Formula & System & Functional & Remark & Total electron-impact ionization cross section at 100 eV [Å²] & Total electron-impact ionization cross section at 200 eV [Å²] & Total electron-impact ionization cross section at 500 eV [Å²] & Total electron-impact ionization cross section at 1000 eV [Å²] \\
\hline
gaseous BH2(SiMe3) & name: (trimethylsilyl)borane & binary-encounter-Bethe (BEB) theory on G0W0 levels//ωB97X-D3(BJ) & not checked against measurements & 15.4 & 11.8 & 6.72 & 4.02 \\
gaseous CoF2(NH2) & name: amidodifluorocobalt & binary-encounter-Bethe (BEB) theory on G0W0 levels//ωB97X-D3(BJ) & not checked against measurements & 8.32 & 7.68 & 5.19 & 3.34 \\
gaseous ZnH(CF3) & name: hydrido(trifluoromethyl)zinc & binary-encounter-Bethe (BEB) theory on G0W0 levels//ωB97X-D3(BJ) & not checked against measurements & 8.41 & 7.85 & 5.40 & 3.54 \\
gaseous GeH2MeCl & name: chloro(methyl)germane & binary-encounter-Bethe (BEB) theory on G0W0 levels//ωB97X-D3(BJ) & not checked against measurements & 10.3 & 7.82 & 4.42 & 2.63 \\
gaseous BCl2(OtBu) & name: (tert-butoxy)dichloroborane & binary-encounter-Bethe (BEB) theory on G0W0 levels//ωB97X-D3(BJ) & not checked against measurements & 20.5 & 16.2 & 9.50 & 5.75 \\
gaseous S2F2 & name: disulfur difluoride & binary-encounter-Bethe (BEB) theory on G0W0 levels//ωB97X-D3(BJ) & not checked against measurements & 8.53 & 7.18 & 4.43 & 2.74 \\
gaseous ReO2F & name: fluorodioxorhenium & binary-encounter-Bethe (BEB) theory on G0W0 levels//ωB97X-D3(BJ) & not checked against measurements & 8.63 & 7.51 & 4.77 & 2.98 \\
gaseous GaMeCl2 & name: dichloro(methyl)gallium & binary-encounter-Bethe (BEB) theory on G0W0 levels//ωB97X-D3(BJ) & not checked against measurements & 12.1 & 9.69 & 5.87 & 3.64 \\
gaseous POBr3 & name: tribromooxophosphorus & binary-encounter-Bethe (BEB) theory on G0W0 levels//ωB97X-D3(BJ) & not checked against measurements & 15.4 & 11.9 & 6.82 & 4.09 \\
gaseous Cu(O2CH)2 & name: bis(formato)copper & binary-encounter-Bethe (BEB) theory on G0W0 levels//ωB97X-D3(BJ) & not checked against measurements & 12.9 & 11.6 & 7.74 & 4.97 \\
gaseous GaH3(NHMe2) & name: (dimethylamine)trihydridogallium & binary-encounter-Bethe (BEB) theory on G0W0 levels//ωB97X-D3(BJ) & not checked against measurements & 12.6 & 10.1 & 6.18 & 3.85 \\
gaseous SbCl2Br & name: bromodichloroantimony & binary-encounter-Bethe (BEB) theory on G0W0 levels//ωB97X-D3(BJ) & not checked against measurements & 14.4 & 10.8 & 6.01 & 3.56 \\
gaseous MoCl5(NHMe) & name: pentachloro(methylamido)molybdenum & binary-encounter-Bethe (BEB) theory on G0W0 levels//ωB97X-D3(BJ) & not checked against measurements & 27.2 & 21.1 & 12.1 & 7.29 \\
gaseous GaCl2(hfac) & name: dichloro(hexafluoroacetylacetonato)gallium & binary-encounter-Bethe (BEB) theory on G0W0 levels//ωB97X-D3(BJ) & not checked against measurements & 25.6 & 22.5 & 14.5 & 9.19 \\
gaseous [LiCl]2 & name: lithium chloride dimer & binary-encounter-Bethe (BEB) theory on G0W0 levels//ωB97X-D3(BJ) & not checked against measurements & 9.91 & 7.42 & 4.17 & 2.48 \\
gaseous CCl2Br2 & name: dibromodichloromethane & binary-encounter-Bethe (BEB) theory on G0W0 levels//ωB97X-D3(BJ) & not checked against measurements & 15.9 & 12.1 & 6.86 & 4.09 \\
gaseous RhF2(OH) & name: difluoro(hydroxo)rhodium & binary-encounter-Bethe (BEB) theory on G0W0 levels//ωB97X-D3(BJ) & not checked against measurements & 9.69 & 8.61 & 5.56 & 3.51 \\
gaseous GaCl3(OH2) & name: aquatrichlorogallium & binary-encounter-Bethe (BEB) theory on G0W0 levels//ωB97X-D3(BJ) & not checked against measurements & 14.5 & 11.7 & 7.13 & 4.42 \\
gaseous SnMe2(OH)2 & name: dihydroxodimethyltin & binary-encounter-Bethe (BEB) theory on G0W0 levels//ωB97X-D3(BJ) & not checked against measurements & 13.8 & 11.1 & 6.57 & 3.99 \\
gaseous Me2O & name: dimethyl ether & binary-encounter-Bethe (BEB) theory on G0W0 levels//ωB97X-D3(BJ) & not checked against measurements & 7.74 & 6.32 & 3.78 & 2.31 \\